Simulation summary

a symmetry test for piezoelectricity predicts that zirconia [#57] has a maximum piezoelectric energy-harvesting FOM (e31,f)²/(ε_0ε_r) of 0.0 GPa, a d_h of 0.0 pC/N, a highest piezoelectric charge constant in shear of 0.0 pC/N and a largest squared coupling factor of the thickness-shear mode of 0.0 %.
a symmetry test for piezoelectricity predicts that Na5Li4Ta3S12 [P2/c] has a maximum piezoelectric energy-harvesting FOM (e31,f)²/(ε_0ε_r) of 0.0 GPa, a d_h of 0.0 pC/N, a highest piezoelectric charge constant in shear of 0.0 pC/N and a largest squared coupling factor of the thickness-shear mode of 0.0 %.